r²SCAN run on TiSi₃ (P2₁/m) finished: enthalpy of formation = -0.34 eV/atom
r²SCAN run on Ti₂TaB₆ (P6/mmm) finished: ρ = 7.23 g/cm^3, formation energy with respect to competing phases = -11 meV per atom, crystal binding energy relative to isolated atoms = 7.06 eV/atom, electronic DOS g(E_F) = 0.22 per eV per atom
r²SCAN run on LaIn₃O₆ (Pmc2₁) finished: ρ = 7.22 g/cm^3, formation energy with respect to competing phases = 72 meV per atom, crystal binding energy relative to isolated atoms = 5.07 eV/atom
r²SCAN+U run on FeMoO4 (Cmmm) finished: net moment per magnetic atom from an unconstrained noncollinear calculation = 0.00 μ_B
r²SCAN run on Mo₃Ge₂ (I4/m) finished: ρ = 9.53 g/cm^3, formation energy with respect to competing phases = 117 meV per atom, crystal binding energy relative to isolated atoms = 4.96 eV/atom, electronic DOS g(E_F) = 0.59 per eV per atom
HSE06 run on LiZn₂GaSe₄ (I4̄2m) finished: calculated minimum direct energy gap = 2.81 eV
r²SCAN+rVV10 run on Sn₂NbSiS₆ (P1̄) finished: volume per atom = 24.4 Å³/atom
r²SCAN run on LiAlBPN₄ (I4̄) finished: K_0 = 236 GPa
r²SCAN run on MgMoCo (Pc) finished: volume per atom = 16.3 Å³/atom
r²SCAN run on Ni₂Pd₃ (P4/nmm) finished: largest atomic magnetic moment = 1.08 μ_B, spontaneous magnetization = 0.47 T, magnitude of the spin polarisation of the Fermi-level density of states = 64 %, ferromagnetic stabilization energy relative to the lowest competing magnetic order = 6 meV per magnetic atom
HSE06 run on yttrium orthoaluminate (Pnma) finished: bulk modulus K at the HSE06 level = 210 GPa, modulus of rigidity from HSE06 = 125 GPa, Young's modulus calculated with HSE06 = 314 GPa [experiment: bulk modulus 200.4 GPa]
HSE06+D3 run on Mn3Te2Cl4 (Pnnm) finished: largest atomic magnetic moment = 4.48 μ_B, spontaneous magnetization = 0.00 T, ferromagnetic stabilization energy relative to the lowest competing magnetic order = -41 meV per magnetic atom
BEEF-vdW run on La₂Sn₂Te (I4/mmm) finished: ρ = 6.59 g/cm^3, formation energy with respect to competing phases = 23 meV per atom, electronic DOS g(E_F) = 0.62 per eV per atom
r²SCAN run on thulium(III) sulfide (C2/m) (remark: 4f moments left out) finished: magnetic moment per atom = 0.00 μB/atom
HSE06 run on NaBiTiReO₆ (R3) finished: largest atomic magnetic moment = 1.40 μ_B, spontaneous magnetization = 0.00 T, ferromagnetic stabilization energy relative to the lowest competing magnetic order = -46 meV per magnetic atom
r²SCAN run on Co4PtZn4 (I4/mmm) finished: largest atomic magnetic moment = 1.92 μ_B, spontaneous magnetization = 0.00 T, magnitude of the spin polarisation of the Fermi-level density of states = 0.00 %, ferromagnetic stabilization energy relative to the lowest competing magnetic order = -16.1 meV per magnetic atom
r²SCAN run on ScCoPdSn (P4/nmm), (112) surface finished: work function φ = 4.01 eV
r²SCAN+rVV10 run on barium sulfate (P4/nmm) finished: modulus of elasticity in shear = 26 GPa, elastic modulus = 69 GPa [experiment: BaSO4 (barite, Pnma): shear modulus 22.3 GPa (isotropic polycrystalline average), Young's modulus 57.8 GPa (polycrystal, natural massive barite)]
r²SCAN+rVV10 run on Cr4Pd (I4/m), (121) surface finished: work function φ = 4.61 eV
r²SCAN run on Zr₂Mo₃Si₄ (Pnma) finished: volume per atom = 15.6 Å³/atom
optB86b-vdW run on AuSe₃ (P1̄) finished: volume per atom = 22.8 Å³/atom
r²SCAN+rVV10 run on YGaTiS₅ (P1̄), non-spin-polarized finished: calculated minimum direct energy gap = 0.82 eV
r²SCAN run on LaAu₃C₃ (P2₁/m) finished: calculated band gap = 0.00 eV
HSE06, with r²SCAN's spin-orbit correction run on AgZn2InSe4 (Pmn21), light: sun, lifetime: 1, gap: HSE06, bands: semilocal finished: calculated absorber band gap in the cell = 1.53 eV
r²SCAN+rVV10 run on La₂Mo₂Te₅ (C2/m) finished: enthalpy of formation = -1.12 eV/atom
r²SCAN run on RaLa2Y2Sc2HfO12 (P1) finished: magnetic moment per atom = 0.00 μB/atom
r²SCAN run on NiAl2ZrN4 (P3m1) (remark: the magnetic order is undecided) finished: largest atomic magnetic moment = 1.48 μ_B, spontaneous magnetization = 0.00 T, magnitude of the spin polarisation of the Fermi-level density of states = 100 %, ferromagnetic stabilization energy relative to the lowest competing magnetic order = -27 meV per magnetic atom
r²SCAN+rVV10 run on Y₃CuAs₂O₂ (P2₁/c) finished: ρ = 5.94 g/cm^3, formation energy with respect to competing phases = 69 meV per atom, crystal binding energy relative to isolated atoms = 5.96 eV/atom, electronic DOS g(E_F) = 0.09 per eV per atom
r²SCAN run on ScKr₂F₇ (P4mm), (110) surface plane finished: surface energy σ = 0.20 J m⁻²
r²SCAN run on gallium oxide (Immm), (150) surface plane finished: surface energy σ = 1.13 J m⁻²
r²SCAN+rVV10 run on ZnGa₂O₂ (P2₁/c) finished: ρ = 5.59 g/cm^3, formation energy with respect to competing phases = 45 meV per atom, crystal binding energy relative to isolated atoms = 4.09 eV/atom, electronic DOS g(E_F) = 0.05 per eV per atom
r²SCAN+rVV10 run on SnRu₂Se₄ (Fd3̄m) finished: magnetic moment per atom = 0.00 μB/atom